At the HSE06 level, a (010) film of Cr2O3 (about 8 Å thick, with Al for the outermost Cr) shows an electron affinity of 3.14 eV.

At the r²SCAN level, a neutral O vacancy (2-fold site) in ScNiAlO4 (space group Imma) (28-atom cell) (remark: not the ground state) shows a largest displacement magnitude among host-lattice atoms of 0.083 Å.

At the GGA-PBEsol level, a neutral Mo vacancy in WMo2Al (space group P42/mmc) (32-atom cell, from the pure elements) shows a formation energy of 3.73 eV.

At the r²SCAN level, a (10-10)-oriented surface of LaScNiP2 (space group #186) (t_film = 13.8 Å) shows a mean distance to the closest neighbouring atom of 2.531 Å, an extent of the slab's atomic coordinates along the surface normal of 12.51 Å and a shortest nearest-neighbor distance of 2.219 Å.